Be2SeS (space group P6_3mc) by derived from a search for surface states (r2SCAN) → fraction of the bulk semilocal band gap retained at the surface 89 %
CaDy2Se4 (space group P2/m) by derived from a search for surface states (r2SCAN+rVV10) (remark: 4f levels left out) → fraction of the bulk semilocal band gap retained at the surface 100 %
Si2O3Cl2 (space group C2) by derived from a search for surface states (r2SCAN+rVV10) (remark: a learned potential puts a cut that couldn't be used 0.22 J/m² lower) → fraction of the bulk semilocal band gap retained at the surface 44 %
SrMgSbCl (space group R-3m) by derived from a search for surface states (r2SCAN+rVV10) → fraction of the bulk semilocal band gap retained at the surface 100 %
SrGa4O7 (space group P6_3/m) by derived from a search for surface states (r2SCAN) (remark: may differ on a face or cut of like energy) → fraction of the bulk semilocal band gap retained at the surface 92 %
SrB2O4 (space group P21/c) by derived from a search for surface states (r2SCAN) (remark: may differ on a face or cut of like energy) → fraction of the bulk semilocal band gap retained at the surface 81 %
ZnGa2SiN4 (space group Pmn21) by derived from a search for surface states (r2SCAN) (remark: may differ on a face or cut of like energy) → fraction of the bulk semilocal band gap retained at the surface 84 %
SnTe3O8 (space group Ia-3) by derived from a search for surface states (r2SCAN) → fraction of the bulk semilocal band gap retained at the surface 85 %
MgInAlP2Se (space group Pc) by derived from a search for surface states (r2SCAN+rVV10) → fraction of the bulk semilocal band gap retained at the surface 99 %
MgPH (space group Ama2) by derived from a search for surface states (r2SCAN) (remark: may differ on a face or cut of like energy; a learned potential puts a cut that couldn't be used 0.07 J/m² lower) → fraction of the bulk semilocal band gap retained at the surface 100 %
TlGaSe2-type TlInS2 by derived from a search for surface states (r2SCAN) → fraction of the bulk semilocal band gap retained at the surface 100 %
calcite-type InBO3 by derived from a search for surface states (r2SCAN) → fraction of the bulk semilocal band gap retained at the surface 80 %
InGaAl2Te6 (space group P2_1) by derived from a search for surface states (r2SCAN) → fraction of the bulk semilocal band gap retained at the surface 98 %
GaSiHS (space group Pnma) by derived from a search for surface states (r2SCAN) → fraction of the bulk semilocal band gap retained at the surface 55 %
AgAl3As2S2 (space group P-4m2) by derived from a search for surface states (r2SCAN) → fraction of the bulk semilocal band gap retained at the surface 100 %
SrCa2O3 (space group P-3m1) by derived from a search for surface states (r2SCAN) → fraction of the bulk semilocal band gap retained at the surface 82 %
Ga2Si2O7 (space group C2/c) by derived from a search for surface states (r2SCAN) (remark: may differ on a face or cut of like energy) → fraction of the bulk semilocal band gap retained at the surface 87 %
InAlP2 (space group Pmc2_1) by derived from a search for surface states (r2SCAN) (remark: may differ on a face or cut of like energy) → fraction of the bulk semilocal band gap retained at the surface 94 %
CaSiAs2 (space group I-42d) by derived from a search for surface states (r2SCAN) → fraction of the bulk semilocal band gap retained at the surface 66 %
MgIn2Te4 (space group Pmn2_1) by derived from a search for surface states (r2SCAN+rVV10) → fraction of the bulk semilocal band gap retained at the surface 91 %